Calculations on Ba2O6TiZr in Fm-3m with PW91 (remark: doubtful: the cell and its end members may not have kept one structure) yield a ΔH_mix relative to BaZrO3 (Pm-3m) and BaTiO3 (Pm-3m) of -1.408 meV atom⁻¹.